NbReMo2S8 [#187] was studied in rVV10, where its density of states N(E) averaged over approximately E_F ± 0.4 eV equals 0.416 states/eV per atom, its arithmetic mean of the Voigt and Reuss shear moduli equals 26.20 GPa, its E_Hill equals 67.55 GPa, its elastic stiffness coefficient c11 equals 150.8 GPa, its elastic stiffness coefficient c12 equals 67.87 GPa and its elastic stiffness coefficient c13 equals 12.33 GPa.